Computed values

[HSE06] orthorhombic zirconium antimonide (Zr5Sb) (Cmmm): density of states within about 0.2 eV of the Fermi level = 0.819 states/eV per atom
[PBEsol] monoclinic Ni-Co-Pt-Al compound Ni2Co2PtAl5 (C2/m): formation energy = -0.70 eV/atom